First-principles data

PET-OMat-S (machine-learned potential) run on Fe₅Sn (#164) finished: formation enthalpy = 0.05 eV per atom
AM05 run on Rb₂Cu₂HfTe₄ (#21) (remark: doubtful: it includes the strain energy of another functional's geometry) finished: formation enthalpy = -0.66 eV per atom
SevenNet-l3i5 (machine-learned potential) run on NiAu₂CuSn₂ (#71) finished: formation enthalpy = -0.11 eV per atom
r2SCAN run on Mg₂GeO₄ (#74) finished: formation enthalpy = -2.52 eV per atom
PBEsol run on Cs₂SiF₂Br₂Cl₂ (#69) finished: formation enthalpy = -2.07 eV per atom
MACE-MPA-0 (machine-learned potential) run on ordered Rb₂Al₂.₅In₀.₅ (#44) finished: formation enthalpy = 0.07 eV per atom
PET-MAD-S 1.6 (machine-learned potential) run on InGa₅Sb₃Bi₃ (#25) finished: formation enthalpy = -0.13 eV per atom
HSE06 run on AlB2-type BaGa₂ (remark: doubtful: it includes the strain energy of another functional's geometry) finished: formation enthalpy = -0.52 eV per atom
r2SCAN+D3(BJ) run on B₇N₄P₃ (#44) finished: formation enthalpy = -0.50 eV per atom
r2SCAN run on InAl₃As₃Sb (#156) finished: formation enthalpy = -0.44 eV per atom
PBEsol run on W₆Ag (#148) finished: formation enthalpy = 0.27 eV per atom
r2SCAN run on Fe₆Co₂N (#139) finished: formation enthalpy = -0.09 eV per atom
r2SCAN run on Ag3PdZn2Si4 (C2) finished: formation enthalpy = 0.13 eV per atom
r2SCAN run on HfV₂MoO₁₀ (#31) finished: formation enthalpy = -2.65 eV per atom
HSE06+D3(BJ) run on NbWMoSe₆ (#8) (remark: doubtful: it includes the strain energy of another functional's geometry) finished: formation enthalpy = -0.76 eV per atom
PBEsol run on LaRu₂GeN (#63) finished: formation enthalpy = -0.69 eV per atom
LDA run on Ta₃V₃Nb (#148) (remark: doubtful: it includes the strain energy of another functional's geometry) finished: formation enthalpy = 0.06 eV per atom
LDA run on HfTiNi8 (P4/m) finished: formation enthalpy = -0.35 eV per atom
MACE-MPA-0 (machine-learned potential) run on Sc₅SbSe₄ (#71) finished: formation enthalpy = -1.46 eV per atom
WC run on ordered Cd₀.₆Zn₀.₄Se (#8) finished: formation enthalpy = -0.57 eV per atom
MACE-MPA-0 (machine-learned potential) run on ordered CdS₀.₄Se₀.₆ (#5) finished: formation enthalpy = -0.64 eV per atom
PET-MAD-S 1.6 (machine-learned potential) run on Sc₂AlIn₃Te₈ (#12) finished: formation enthalpy = -0.78 eV per atom
r2SCAN+D4 run on SrZn2InGa (Imm2) finished: formation enthalpy = -0.38 eV per atom
r2SCAN+D3(BJ)-ATM run on NbOBr₂ (#5) finished: formation enthalpy = -1.91 eV per atom
PBEsol run on Sc₇Co₂S₂ (#44) finished: formation enthalpy = -0.90 eV per atom
PBEsol run on Hf₂Ta₃NbW₂Si₄ (#6) finished: formation enthalpy = -0.54 eV per atom
r2SCAN run on orthorhombic BaCu₂S₂ finished: formation enthalpy = -1.14 eV per atom
r2SCAN run on Li2CaI4 (C2/m) finished: formation enthalpy = -1.71 eV per atom
r2SCAN+rVV10 run on In₄Ga₃BSb₈ (#156) (remark: doubtful: it includes the strain energy of another functional's geometry) finished: formation enthalpy = -0.03 eV per atom
PET-OMAD-S (machine-learned potential) run on WAl (P4/nmm) finished: formation enthalpy = -0.09 eV per atom
r2SCAN+D3(BJ)-ATM run on Mg₂Y₃In (#123) finished: formation enthalpy = -0.32 eV per atom
PBEsol run on Mg3V2O8 (R-3m) finished: formation enthalpy = -2.55 eV per atom